{"compound": "Ruddlesden-Popper Sr4Zr3O10", "system": "stress-free, space group P21/c, the ideal Ruddlesden-Popper cell's axes a ≤ b, single domain at 0 K and fixed strain", "method": "r²SCAN+rVV10 with PBEsol's Born charges and ε∞", "remark": "not checked against measurements; the Ruddlesden-Popper cell can't hold tilts that may lower it", "permittivity between fields of ±1 MV/cm (along b)": 32.5, "polarization induced by 1 MV/cm (along b) [μC/cm²]": 2.79, "energy density stored at 1 MV/cm (along b) [J/cm³]": 1.39}
{"compound": "gas-phase dissociation IrCp(N2) → IrCp + N2", "method": "B2GP-PLYP-D3(BJ)//ωB97X-D3(BJ)", "remark": "not checked against measurements", "bond dissociation energy at 0 K [eV]": 1.64}
{"compound": "the gas-phase reaction MoOF4 + HOSiH2OSiH2OH → Mo(OSiH2OSiH2OH)(OH)F4", "system": "second reactant: a molecular model of a pair of neighbouring silanols; surface modeled: silica", "method": "PW6B95-D3(BJ)//ωB97X-D3(BJ)", "remark": "not checked against measurements", "reaction enthalpy at 298 K [kJ/mol]": -7.6}
{"compound": "Ga1 In1 O4 Zn1", "space_group": "#10", "system": "aluminum incorporated on the gallium sublattice neighboring an oxygen monovacancy, ordered-cation cell, O site, neighbours 2 Ga + 2 Zn, d_avg = 1.99 Å, M = 1 μB (q = +1), M = 0 μB (q = 0), metastable at q = +1", "method": "HSE06 + one-dimensional multiphonon theory", "remark": "one charge is never the lowest (negative U); the pair isn't bound at some charges; near or past the s-wave limit, so it only shows fast capture; such values missed their lab check badly, and real capture can be far faster", "direct multiphonon capture cross-section at 300 K (electron capture at charge +1) [cm²]": 2e-12, "direct multiphonon capture cross-section at 150 K (electron capture at charge +1) [cm²]": 4e-12, "direct multiphonon capture cross-section at 450 K (electron capture at charge +1) [cm²]": 1.3e-12, "direct multiphonon capture coefficient at 300 K (electron capture at charge +1) [cm³/s]": 4.6e-05, "activation energy of the capture cross-section near 300 K (electron capture at charge +1) [eV]": -0.03}
{"compound": "TiAlN2", "space_group": "I41/amd", "system": "Si migration by the vacancy mechanism, an ordered alloy, on N's site, paired with a vacancy of N", "method": "r2SCAN", "Bader charge of Si (at the transition state) [e]": -0.66, "magnetic moment of Si (at the transition state) [μB]": 0.0, "relaxation volume (at the transition state) [Å³]": 19.2, "shortest Si-N distance (at the transition state) [Å]": 1.70}
{"compound": "monoclinic HfO2", "space_group": "P21/c", "system": "Al on Hf's site next to interstitial F, charge -1, spin 1/2, about C1 symmetry, nucleus: Hf with 7 O at 2.06 to 2.36 Å and 1 F at 2.20 Å, 2.24 Å from the atom with the most spin", "method": "HSE06", "remark": "this charge is never the stable one", "net spin on the atom (in its Voronoi cell) [electrons]": -0.002, "net d spin on the atom (in its PAW sphere) [electrons]": -0.003}
{"compound": "fluorinated wurtzite ZnO(10-10), with 11.9 F per nm²", "system": "ligand transfer F* + HBr → Br* + HF, which hands Br to a top Zn atom (originally bonded to 4 F and 1 O), 1.34 nm² cell", "method": "ωB97M-V//r²SCAN+rVV10", "remark": "not checked against measurements; the surface is metastable, as it has a lower form", "adsorption energy before reaction (negative if bound) [eV]": -0.36, "reaction energy (from the separated reactants to the separated products) [eV]": -0.70, "reaction energy (from the separated reactants to the adsorbed products, before desorption) [eV]": -0.96, "desorption energy of the gaseous product [eV]": 0.26}
{"compound": "Si0.5Ge0.5(100), with OH on each dimer's Si and H on its Ge, on alternate sides of the row", "system": "etch step (*Ge)(*GeH)(*Si)Si(OH) + H2O(g) + H2O(g) → (*GeH)(*Si)Si(OH)2 + *GeH + H2O(g) (H2O breaking the Si-Ge back bond, with a second H2O as the proton's relay), at the Si that starts bonded to O at 1.66, Si at 2.36, Ge at 2.39 and Ge at 2.47 Å, whose 2.39 Å bond breaks, 1.22 nm² cell", "method": "r²SCAN+rVV10", "remark": "one random arrangement of the alloy", "change in the cell's outward dipole (at the transition state, from the surface before the step) [e Å]": 0.19, "Hirshfeld charge of the reacting Ge atom (at the transition state) [e]": -0.07, "Hirshfeld charge of the reacting Si atom (at the transition state) [e]": 0.29, "change in the cell's outward dipole (after the step, with any gaseous product gone, from the surface before the step) [e Å]": -0.01}
{"compound": "the aqueous cleavage of the Zr-N bond of ZrF3-NHZr(OH)3 (a cluster model of the oxidised surface of a nitride of Zr) by HF with H3O⁺", "system": "3 further explicit waters, etchant at 1 mol/L, its parts already together, a path on which the metal first binds the new group", "method": "ωB97M-V/C-PCM//B3LYP-D4", "remark": "this method missed its lab check; includes the metal's uptake of water; the metal may hold too few waters; forms with a further bridge, which can be much lower, were left out", "Gibbs energy of the reactant complex relative to the separated reactants (25 °C) [kJ/mol]": -231.0, "Gibbs energy of the first transition state relative to the separated reactants (Zr-F forms, 25 °C) [kJ/mol]": -208.6, "Gibbs energy of the intermediate relative to the separated reactants (with the bond whole and a new group other than water on the metal, 25 °C) [kJ/mol]": -277.7, "Gibbs energy of the second transition state relative to the separated reactants (Zr-N breaks and H transfer, 25 °C) [kJ/mol]": -211.4, "Gibbs energy of the product complex relative to the separated reactants (25 °C) [kJ/mol]": -312.8}
{"compound": "[Hf(OH)(H2O)7]3+ in water", "system": "trigonal dodecahedral, S = 0", "method": "ωB97M-V/SMD//B3LYP-D4 with no outer waters", "intrinsic atomic orbital charge on Hf [e]": 1.81, "mean intrinsic atomic orbital charge per water ligand [e]": 0.23, "intrinsic atomic orbital charge on the hydroxide ligand [e]": -0.41, "intrinsic atomic orbital charge on the most positive H [e]": 0.453}
{"compound": "H–Ge(100)(2×1) with one Ge–H bond per dimer atom", "system": "C atom (in C9H24HfN3; bonded to 3 H and C; one of 3 alike) of the adsorbed product of the step Ge-H* + Hf(NEtMe)4 → Ge-Hf(NEtMe)3* + HNEtMe, at a coverage of 0.78/nm²", "method": "r²SCAN ΔSCF on r²SCAN+rVV10 geometries", "remark": "its lab check passed, but had no case like this; the product may have lower forms", "core-level C 1s binding energy (from the vacuum level of the adsorbate-free surface, calibrated to one measured line) [eV]": 289.96}
{"compound": "MFM capacitor at 0 V (ferroelectric: Pca21 HfO2 (111), both electrodes: Pt (111))", "system": "film: 6 cation layers, single domain, electrodes: FCC Pt strained to film, interfaces: abrupt, polarization reference: cubic fluorite", "method": "HSE06 band edges on the r²SCAN+rVV10 line-up", "remark": "this method missed its lab check; an electrode reconstructed", "electron barrier (interface that the polarization points away from) [eV]": 3.10, "electron barrier (interface that the polarization points toward) [eV]": 3.22, "hole barrier (interface that the polarization points away from) [eV]": 3.03, "hole barrier (interface that the polarization points toward) [eV]": 2.91}